DFT-r2SCAN run on orthorhombic Ni₂Na₃SbO₆ (Fddd) finished: crystallographic density D_x = 5.26 g/cm^3, decomposition energy ΔE_d (compound minus competing phases) = 18 meV atom⁻¹, cohesive energy (E_coh) = 4.31 eV atom⁻¹
r2SCAN+rVV10 run on tetragonal Eu₂Ba₂Sb₂O (I4/mmm) finished: crystallographic density D_x = 6.31 g/cm^3, decomposition energy ΔE_d (compound minus competing phases) = -70 meV atom⁻¹, cohesive energy (E_coh) = 4.42 eV atom⁻¹, electronic DOS g(E_F) = 0.10 per eV per atom
DFT-r2SCAN run on rhombohedral CoMn₆VTi₄ (R-3m) finished: crystallographic density D_x = 6.10 g/cm^3, cohesive energy (E_coh) = 4.12 eV atom⁻¹, electronic DOS g(E_F) = 0.679 per eV per atom
DFT-r2SCAN run on rhombohedral Nb₄GdC₅ (R-3m) finished: crystallographic density D_x = 8.10 g/cm^3, decomposition energy ΔE_d (compound minus competing phases) = 34 meV atom⁻¹, cohesive energy (E_coh) = 7.35 eV atom⁻¹, electronic DOS g(E_F) = 0.30 per eV per atom
DFT-r2SCAN run on rhombohedral MgGeB₂O₆ (R-3) finished: crystallographic density D_x = 4.10 g/cm^3, decomposition energy ΔE_d (compound minus competing phases) = -3 meV atom⁻¹, cohesive energy (E_coh) = 5.98 eV atom⁻¹
r2SCAN+D4 run on monoclinic N₂TeS₂Cl₂ (C2/c) finished: crystallographic density D_x = 3.00 g/cm^3, decomposition energy ΔE_d (compound minus competing phases) = 295 meV atom⁻¹
DFT-r2SCAN run on rhombohedral Mg₃Li₄O₅ (R-3m) finished: crystallographic density D_x = 2.93 g/cm^3, decomposition energy ΔE_d (compound minus competing phases) = 27 meV atom⁻¹, cohesive energy (E_coh) = 4.59 eV atom⁻¹
r2SCAN+rVV10 run on orthorhombic Bi₃In₂LiNa₂ (Cmcm) finished: crystallographic density D_x = 6.28 g/cm^3, cohesive energy (E_coh) = 2.42 eV atom⁻¹, electronic DOS g(E_F) = 0.061 per eV per atom